B20 RuSi (0 0 1) (thickness t = 7.0 Å) was studied in WC (remark: doubtful: it includes the strain energy of another functional's geometry), where its surface energy per unit area equals 2.39 J m-2.
The (11-20) face of YLuO3 (yttrium lutetium oxide) (#194) (thickness t = 3.6 Å) was studied in AM05 (remark: doubtful: it includes the strain energy of another functional's geometry), where its surface energy per unit area equals 1.05 J m-2.
The (11-20) surface of CuPt-ordered InGaSb2 (R3m) (4.5 Å film) was studied in PBEsol, where its surface energy per unit area equals 0.41 J m-2.
Within PBE, the (100) surface of Ga3Al2Sb5 (Imm2) (4.3 Å film) (remark: doubtful: it includes the strain energy of another functional's geometry) is found to have a surface energy per unit area of 0.42 J m-2.